[r2SCAN meta-GGA] AgAuF2 [R-3m]: ρλ along the worst axis = 79.3 ×10⁻¹⁶ Ω m²
[r2SCAN meta-GGA] Y7Rh2Pd2 [Imm2, No. 44]: ρλ along the worst axis = 50.2 ×10⁻¹⁶ Ω m², transport spin polarization = -12 %
[r2SCAN meta-GGA] YCoIn4Ga [P4/mmm, No. 123]: ρλ along the worst axis = 27.3 ×10⁻¹⁶ Ω m²
[r2SCAN meta-GGA] Ca2In5Sn [Pbam]: ρλ along the worst axis = 12.9 ×10⁻¹⁶ Ω m²
[r2SCAN meta-GGA] LaNiGa2 [R-3m, No. 166]: ρλ along the worst axis = 28.7 ×10⁻¹⁶ Ω m²
[r2SCAN meta-GGA] MgHf4S8 [C2/m, No. 12]: ρλ along the worst axis = 428 ×10⁻¹⁶ Ω m²
[r2SCAN meta-GGA] Mn5Ge3 [C2/c]: ρλ along the worst axis = 20.4 ×10⁻¹⁶ Ω m², transport spin polarization = 63 %
[r2SCAN meta-GGA] La3Ni2Sn7 [Cmmm]: ρλ along the worst axis = 48.4 ×10⁻¹⁶ Ω m²
[r2SCAN meta-GGA] CaMn4S8 [R-3m, No. 166]: ρλ along the worst axis = 137 ×10⁻¹⁶ Ω m², transport spin polarization = 11 %
[r2SCAN meta-GGA] YMoN2 [Pnma, No. 62]: ρλ along the worst axis = 86.9 ×10⁻¹⁶ Ω m²
[r2SCAN meta-GGA] Co2RuGa4 [I4/mmm, No. 139]: ρλ along the worst axis = 22.5 ×10⁻¹⁶ Ω m², transport spin polarization = -11 %
[r2SCAN meta-GGA] Zr4PdSi [P4/mcc]: ρλ along the worst axis = 30.4 ×10⁻¹⁶ Ω m²
[r2SCAN meta-GGA] SmIrSb [Pnma]: ρλ along the worst axis = 35.0 ×10⁻¹⁶ Ω m²
[r2SCAN meta-GGA] LaMg2Pd9 [P4/mmm, No. 123]: ρλ along the worst axis = 15.5 ×10⁻¹⁶ Ω m²
[r2SCAN meta-GGA] Mn5Pd6Ge [C2/m, No. 12]: ρλ along the worst axis = 30.4 ×10⁻¹⁶ Ω m², transport spin polarization = 14 %
[r2SCAN+rVV10] CaP15 [P-1, No. 2]: ρλ along the worst axis = 114 ×10⁻¹⁶ Ω m²